Simulation summary

| Formula | Space group | Theory | Result |
|---|---|---|---|
| SrLaPt2As2 | P-3m1 | r²SCAN | average Bader charge of Sr 1.46 e; average Bader charge of La 1.73 e; average Bader charge of Pt -0.98 e; average Bader charge of As -0.61 e |
| FeRuPtGa | F-43m | r²SCAN | average Bader charge of Fe 0.77 e; average Bader charge of Ru -0.38 e; average Bader charge of Pt -1.06 e; average Bader charge of Ga 0.67 e |